[rev-vdW-DF2] Q³ α-cristobalite SiO2(101) surface (4.9 SiOH nm⁻²), band of the umbrella of CH3 bonded to Si (3 modes per cell) at the reacting site before the step O-SiMe3* + AlCl3 → O-AlCl2* + SiMe3Cl (earlier: SiMe3(NMe2) binds at O-H and loses NMe2 as HNMe2), lateral cell size 1.6 nm² (remark: not checked against measurements): IR band intensity per simulation cell (electric field along the surface normal) = 17 km/mol
[PBEsol ΔSCF on r²SCAN geometries] monoclinic hafnium oxide, Ta at the Hf position complexed with Zr at the Hf position, charge +1, atom: Zr with 7 O at 2.03 to 2.33 Å, part of the defect (remark: such values missed their lab check, which had only other elements): ΔEB(Zr 3d) relative to Zr_Hf (q = 0) = 0.18 eV